When HfSiO4 (space group Cmmm) (-2.4% biaxial strain in the (010) plane) is calculated with PBEsol, the hole effective mass (harmonic mean over directions) is 1.682 mₑ and the mean in-plane stress σ∥ (positive = tensile) is -21.21 GPa. When cubic Cr6PdRu (space group Pm-3) is calculated with r2SCAN, the density of states within about 0.2 eV of the Fermi energy is 1.114 states/eV per atom. When monoclinic Fe2NS3 (space group Pm) is calculated with AM05, the density of states within about 0.4 eV of the Fermi energy is 0.598 states/eV per atom, the spin polarization near EF is -32.14 % and the largest local magnetic moment (spin contribution) is 0.869 μB. When trigonal HfS7Sn3Te (space group P3m1) is calculated with r2SCAN+rVV10, the a is 3.699 Å, the c-axis lattice parameter is 24.27 Å, the ρ_calc is 5.120 g/cm3 and the average nearest-neighbor distance is 2.601 Å. When orthorhombic Co5MoTaW (space group Amm2) is calculated with r2SCAN, the magnetic moment per atom is 0.47 μ_B/atom. We ran PBEsol on rhombohedral LuOSi (space group R-3m) ([11-20]–[1-100] shear strain: +1.12%) and found that its hole effective mass (harmonic mean over directions) is 0.543 mₑ, its E(ε) − E(0) is 0.413 meV per atom and its shear stress σs is 0.743 GPa. When rhombohedral Al2Co3Ga2 (space group R-3m) is calculated with r2SCAN, the a is 3.995 Å, the c-axis lattice parameter is 19.25 Å, the ρ_calc is 6.929 g/cm3 and the average nearest-neighbor distance is 2.415 Å. When triclinic Co2Ni5PdPt (space group P-1) (100% unlike-species pairs, P-1 ordering) is calculated with PET-OMat-S (machine-learned potential), the formation energy per atom is -0.01 eV per atom. We ran r2SCAN on cubic vanadium(III) fluoride (VF3) (space group Pm-3m) and found that its magnetic moment per atom is 0.50 μ_B/atom. We ran PBEsol on Ag2ZnSnSTe3 (space group Cm) (+2% biaxial strain in the (001) plane, other dimensions held) and found that its average nearest-neighbor distance is 2.554 Å, its shortest bond length from Zn to its first coordination sphere is 2.388 Å and its longest Zn–neighbour distance in the first coordination sphere is 2.731 Å. When hexagonal AlCu10In (space group P-62m) (biaxially strained by +2% in the (0001) plane) is calculated with r2SCAN, the a is 4.599 Å, the c-axis lattice parameter is 8.384 Å, the ρ_calc is 8.403 g/cm3, the average nearest-neighbor distance is 2.562 Å, the shortest bond length from Cu to its first coordination sphere is 2.531 Å and the longest Cu–neighbour distance in the first coordination sphere is 2.754 Å. When trigonal GaHf2Ni4Zn (space group P-3m1) (+0.8% strain applied along the [1-100] axis) is calculated with r2SCAN, the density of states within about 0.2 eV of the Fermi energy is 0.613 states/eV per atom, the E(ε) − E(0) is 0.447 meV per atom and the stress along the uniaxial loading direction (positive for tension) is 1.322 GPa. We ran MS-PBEl on orthorhombic C3Si2 (space group Imma) (remark: doubtful: it includes the strain energy of another functional's geometry) and found that its formation energy per atom is 0.52 eV per atom. We ran r2SCAN on orthorhombic Ca3O7Ti2 (space group Imm2) and found that its hole effective mass (harmonic mean over directions) is 1.335 mₑ. When tetragonal B3Mn5 (space group I4/mcm) is calculated with r2SCAN, the magnetic moment per atom is 1.08 μ_B/atom. When rhombohedral BeCd6Te7 (space group R3) is calculated with HSE06, the atomic volume is 33.0 Å³/atom.